First-principles data

r2SCAN+rVV10 predicts that a surface C atom (bonded to 3 H; 1.0 Å below the adsorbate-free surface's top heavy atom) beside reacted atomic F (bonded to the surface, from which CH3 came loose) on amorphous SiO2 with 4.1 Si-CH3 per nm² (coverage 0.69 per nm²) (remark: one small patch, and a learned potential made the glass; other products may be lower) has a bond length d(C-H) of 1.08 angstrom.